First-principles data

complex of one oxygen vacancy and 2 hydrogen atoms near the interface of HfO₂ on Ge(001), interface 1 (upper Ge(001) against HfO₂) + 0.4 Å into a-HfO₂ by DFT (r2SCAN) (remark: one site in one model; the passivant doesn't stay bonded at the defect; not checked against measurements) -> binding energy (positive if bound) relative to 2 separate atoms of interstitial H 1.4 Å into the amorphous HfO2 (Fermi level at the VBM of Ge) -0.25 eV, binding energy (positive if bound) relative to 2 separate atoms of interstitial H 1.4 Å into the amorphous HfO2 (Fermi level at mid-gap of Ge) -0.25 eV